| Compound | Symmetry | Case | Functional | Remark | Result | expt. |
|---|---|---|---|---|---|---|
| Ti₄Ru₂NiAl₉ | P4mm | - | r²SCAN | - | cell parameter a 3.902 angstrom; cell length c 15.49 angstrom | - |
| (101̄1) LaC₈ surface | P6/mmm | 6.3 Å slab | LDA | doubtful: it includes the strain energy of another functional's geometry | specific surface energy 1.7 J/m² | - |
| K₂NaInBr₄ | P2/m | neutral vacant Na site (Va_{Na}), supercell size: 32 atoms | GGA-PBEsol | - | cell spin magnetic moment 0.991 Bohr magnetons; largest on-site spin moment 0.087 Bohr magnetons | - |
| HfZrS₃Se | C2/m | ultrathin sheet, 2-layer-thick film | HSE06+D3 | - | electron affinity χ 5.1 eV | - |
| La₆AuAg | C2/m | substitutional Li impurity at the Ag site (Li_{Ag}), 1 of 4 replaced | GGA-PBEsol | - | cell parameter a 7.442 angstrom; unit cell dimension b 7.481 angstrom; cell length c 9.243 angstrom; average bond length at the dopant site (8 nearest neighbors) 3.270 angstrom; volumetric strain based on volume per atom 0.068 % | - |
| D019 Ti₃Sn | P6₃/mmc | substitutional Ge impurity at the Sn site (Ge_{Sn}), 1 of 6 replaced | GGA-PBEsol | - | average DOS within approximately ±0.4 eV of the Fermi level 1.169 states/eV per atom | - |
| (101) Cu₂O surface | P4₃2₁2 | 7.0 Å slab | r²SCAN | doubtful: the cells may differ in a second way, such as a distortion that only some of them made, so their differences needn't come from the stated change | calculated Eg 0.6 eV | bulk Cu2O (Pn-3m): band gap = 2.1 eV (298 K) |
| In₆As₅P | P31m | - | r²SCAN | doubtful: the gap is so narrow that the bands may be inverted | hole effective mass (harmonic mean over directions) 0.065 m0 | - |